| formula | method | remark | result |
|---|---|---|---|
| single Br atom interacting with a free-standing graphene sheet with one C vacancy | RPBE-D3(0) on r2SCAN+rVV10 geometries | r2SCAN+rVV10 missed the one such barrier measured; partly strain, at r2SCAN+rVV10's lattice constant | relative energy ΔE at the permeation TS (vs. free atom) 3.43 eV; energy relative to ½ Br2 (at the transition state for passing through) 4.54 eV |
| one Hf atom on free-standing pristine monolayer InSe | r2SCAN+rVV10 | this method missed its lab check; the atom pulls one of the sheet's from its place | ETS (through-sheet penetration, free atom = 0) -3.38 eV; energy of the penetration transition state referenced to bulk Hf 3.31 eV |
| single Fe atom on freestanding pristine monolayer PtSe2 in the 1T phase | r2SCAN+rVV10 | this method missed its lab check; may not be converged | ETS (through-sheet penetration, free atom = 0) -2.05 eV; energy of the penetration transition state referenced to bulk Fe 2.84 eV |
| one Ag atom on free-standing monolayer 1H-MoS2 with two neighbouring empty S columns | RPBE on r2SCAN+rVV10 geometries | the same calculation in r2SCAN+rVV10 missed its lab check | ETS (through-sheet penetration, free atom = 0) 1.62 eV; transition-state energy for passing through the sheet, relative to an adatom on the pristine sheet 1.77 eV |
| single Fe adatom on suspended single-layer 1H-MoS2 in which one vertical S pair is replaced by O | rev-vdW-DF2 on r2SCAN+rVV10 geometries | the same calculation in r2SCAN+rVV10 missed its lab check | ETS (through-sheet penetration, free atom = 0) 0.84 eV; transition-state energy for passing through the sheet, relative to an adatom on the pristine sheet 3.13 eV |
| single Ti atom on freestanding h-BN monolayer with a 21.8° tilt grain boundary of pentagon-heptagon (5-7) pairs containing N-N bonds | r2SCAN+rVV10 | this method missed its lab check; a lower path may be missing; the highest hop lies on one face, not in the crossing | ETS (through-sheet penetration, free atom = 0) -0.24 eV; energy of the penetration transition state referenced to bulk Ti 4.64 eV; transition-state energy for passing through the sheet, relative to an adatom on the pristine sheet 0.59 eV |
| 1H-TaS2 monolayer, free-standing, with one top-side S point vacancy and one V atom | rev-vdW-DF2 | the same calculation in r2SCAN+rVV10 missed its lab check | ETS (through-sheet penetration, free atom = 0) -2.64 eV; energy of the penetration transition state referenced to bulk V 2.92 eV; transition-state energy for passing through the sheet, relative to an adatom on the pristine sheet 2.83 eV |
| one Rh atom on free-standing monolayer 1T-HfSe2 with one Se vacancy in the upper face | HSE06+rVV10 on r2SCAN+rVV10 geometries | the same calculation in r2SCAN+rVV10 missed its lab check; may not be converged | ETS (through-sheet penetration, free atom = 0) -4.41 eV; transition-state energy for passing through the sheet, relative to an adatom on the pristine sheet -0.59 eV |
| single W atom on suspended pristine single-layer 1H-WSe2, 4% biaxial tension applied | HSE06+rVV10 on r2SCAN+rVV10 geometries | the same calculation in r2SCAN+rVV10 missed its lab check; the top is a crossing of two electronic states | ETS (through-sheet penetration, free atom = 0) -1.36 eV |
| Li adatom on porous free-standing graphene lacking one six-atom ring, the 6 dangling-bond edge atoms each capped by one H | HSE06+rVV10 on r2SCAN+rVV10 geometries | the same calculation in r2SCAN+rVV10 missed its lab check | ETS (through-sheet penetration, free atom = 0) 0.18 eV; transition-state energy for passing through the sheet, relative to an adatom on the pristine sheet 1.50 eV |
| one W atom on free-standing monolayer 1H-MoS2 with Nb in place of one Mo | HSE06+rVV10 on r2SCAN+rVV10 geometries | the same calculation in r2SCAN+rVV10 missed its lab check; the path crosses beside the opening | ETS (through-sheet penetration, free atom = 0) -1.76 eV; transition-state energy for passing through the sheet, relative to an adatom on the pristine sheet 0.08 eV |
| one Sb adatom on free-standing monolayer 1T-PtSe2 with one Pt vacancy | rev-vdW-DF2 on r2SCAN+rVV10 geometries | the same calculation in r2SCAN+rVV10 missed its lab check; the highest hop lies on one face, not in the crossing | ETS (through-sheet penetration, free atom = 0) -1.26 eV; transition-state energy for passing through the sheet, relative to an adatom on the pristine sheet 0.00 eV |
| one Nb atom on a free-standing trigonal-prismatic (1H) TaS2 monolayer lacking one S atom in the upper face and the S atom directly beneath it | r2SCAN+rVV10 on rev-vdW-DF2 geometries | this method missed its lab check; noisy, as this method makes the sheet falsely magnetic | ETS (through-sheet penetration, free atom = 0) -3.56 eV; transition-state energy for passing through the sheet, relative to an adatom on the pristine sheet 2.38 eV |
| Rh adatom on porous free-standing graphene lacking one six-atom ring, the 6 dangling-bond edge atoms each capped by one F | rev-vdW-DF2 on r2SCAN+rVV10 geometries | the same calculation in r2SCAN+rVV10 missed its lab check | ETS (through-sheet penetration, free atom = 0) -0.62 eV; transition-state energy for passing through the sheet, relative to an adatom on the pristine sheet 1.15 eV |
| one Ru atom on free-standing pristine monolayer GaS | RPBE on r2SCAN+rVV10 geometries | the same calculation in r2SCAN+rVV10 missed its lab check; the highest hop lies on one face, not in the crossing | ETS (through-sheet penetration, free atom = 0) -1.08 eV |
| Zr adatom on porous free-standing graphene lacking one six-atom ring, the 6 dangling-bond edge atoms each capped by one F | HSE06+rVV10 on r2SCAN+rVV10 geometries | the same calculation in r2SCAN+rVV10 missed its lab check | ETS (through-sheet penetration, free atom = 0) -1.75 eV; transition-state energy for passing through the sheet, relative to an adatom on the pristine sheet 0.26 eV |